Calculated properties

Compound  Symmetry  System  Method  Remark  Result
cubic-derived (Fm-3m) HfO2 (111) film with 5 layers of metal ions and vacuum on both sides  -  after adsorption of 2 H2O per 44 Å² on each of the two surfaces  one-shot HSE06 on r²SCAN+rVV10 orbitals and geometries  not checked against measurements; the film left that phase as it relaxed, and what it became depends on the search; sensitive to the arrangement of H; the k-mesh can miss a band edge  ionisation energy (mean of both faces) 7.68 eV; electron affinity (mean of both faces) 1.00 eV; theoretical band gap (counting any surface states) 6.67 eV
pristine Ru(0001)  -  S atom (bonded to 4 F, and to 2 Ru of the surface) of intact adsorbed SF4, adsorbed at an areal density of 0.99/nm²  r²SCAN ΔSCF on r²SCAN+rVV10 geometries  not checked against measurements; at best metastable, as a reacted form is lower  core-level S 2p3/2 binding-energy shift (relative to S bonded to 4 F in gaseous SF4, after adding the adsorbate-free surface's work function) -5.97 eV; initial-state part of the S 2p3/2 shift (relative to S bonded to 4 F in gaseous SF4, after adding the adsorbate-free surface's work function) -1.21 eV; final-state (screening) part of the S 2p3/2 shift (relative to S bonded to 4 F in gaseous SF4, after adding the adsorbate-free surface's work function) -4.76 eV
reaction Al(CH3)3Cl* + Cu* → Al(CH3)2Cl* + Cu(CH3)* on Cu(111)  -  -  rev-vdW-DF2  this method puts whole depositions too far uphill  reaction energy (each species adsorbed separately) -0.52 eV
atomic S adsorbed on α-cristobalite SiO2(101) with 4.9 single silanols per nm²  -  coverage 0.61 per nm², reacted: SOH (with OH from the surface, on Si)  r²SCAN+rVV10  this method missed its lab check; other products may be lower  reactive adsorption energy from the gas (negative if exothermic) -1.46 eV
RhCl(CO)2* dissociation into RhCl(CO)* and CO* on Rh(111) with 6.0 preadsorbed NH per nm²  -  A = 1.01 nm²  rev-vdW-DF2  this method missed its lab check on clean surfaces' barriers; the layer rearranges into a higher form than its reference, and a lower one may exist  activation barrier from the adsorbed reactant 0.40 eV; energy of the transition state relative to the gas-phase reactant -2.74 eV; energy of the transition state less that on the clean surface, both relative to the gas 0.55 eV
gaseous Fe(OH)2⁺  -  cation of: dihydroxoiron  ωB97M-V//ωB97X-D3(BJ)  -  ground-state spin multiplicity 6
cubic TiN  #225  isolated 3.06 nm thick (111) slab, 25 atomic planes, both outermost planes Ti, [1-21] transport at 300 K  PBEsol on rescaled r²SCAN geometries  not checked against measurements  ballistic conductance per width 27.4 G₀/nm; ballistic conductance per cross-sectional area 0.699 ×10¹⁵ S/m²; ratio to the bulk's ballistic conductance per area 0.540; ratio to the bulk's conductivity (at the same constant relaxation time) 0.349; share of the ballistic conductance in the majority spin channel 48 %
the aqueous equilibrium [Fe(H2O)6]³⁺ + F⁻ ⇌ [FeF(H2O)5]²⁺ + H2O  -  -  LC-ωPBE-D3(BJ)/SMD//B3LYP-D4 with no outer waters  the same calculation in ωB97M-V/SMD missed its lab check; the method's mean absolute error on like measurements is 8.8 log units  log10 of the binding constant at 25 °C 24.8